Crystal  Symmetry  Method  Heat of formation [eV per atom]
Tl2OsBr4F2  C2/m, #12  r²SCAN+rVV10  -1.1
Ag3InBr2Cl6  C2/m  r²SCAN+rVV10  -0.8
La2RhPd3Si4  P-4m2, #115  r²SCAN  -1.0
TiSbTe  Immm, #71  r²SCAN  -0.6
LiRaLaS3  Pnma, #62  r²SCAN+rVV10  -2.2
Sr2Ca3Sb3  P63/mcm  r²SCAN+rVV10  -1.2
HoPdGa2  Cmcm, #63  r²SCAN  -0.9
BaSrRhIn  R3m, #160  r²SCAN+rVV10  -0.4
Zr3Fe2  P4/mmm, #123  r²SCAN  0.0
NpCo2B6  Immm, #71  r²SCAN  -0.5
RbMnZrS3  Cmcm, #63  r²SCAN  -1.6
Na3Ti2VTe6  C2/m, #12  r²SCAN+rVV10  -0.9
BaZn4Sn3  P4/mmm  r²SCAN  -0.3
RbCdClF2  P4mm, #99  r²SCAN  -2.4
SrNi2Ga2  I4/mmm, #139  r²SCAN  -0.4
MnFeAl2  Pmm2, #25  r²SCAN  -0.3
Co2Ni5Pd2  C2/m, #12  r²SCAN  0.0
Na5TcO4F2  Amm2, #38  r²SCAN  -2.1
SrLa2Mn2O7  I4/mmm, #139  r²SCAN+U  -3.0
BaPbZn2F8  I-4, #82  r²SCAN  -3.0
CoGaGe  Pnma  r²SCAN  -0.1
Ti2Mo3Si3  Ibam, #72  r²SCAN  -0.6
La8C3NCl4  R-3m, #166  r²SCAN  -1.4
PdSe4S2Br2  P-1, #2  r²SCAN+rVV10  -0.1
Ag2AuZn3  Fmmm, #69  r²SCAN  -0.1
Pd5Zn  R32  r²SCAN  -0.2
La3PS2  P-3m1, #164  r²SCAN+rVV10  -2.3
Rb2PmDySe4  P2/m, #10  r²SCAN+rVV10  -2.0
Y5Ni2  C2/c, #15  r²SCAN  -0.2
LiTl3Pa2Te6  C2/m, #12  r²SCAN+rVV10  -0.8
RbK2AlSb2  Ibam  r²SCAN+rVV10  -0.5
Nb4SiC2As  P-6m2, #187  r²SCAN  -0.7